* orthorhombic CoNi₅ (space group Cmmm, no. 65): HSEsol density of states within about 0.2 eV of the Fermi level 0.363 states/eV per atom, spin polarisation near the Fermi level -46.47 %, largest spin moment on one atom 2.147 μB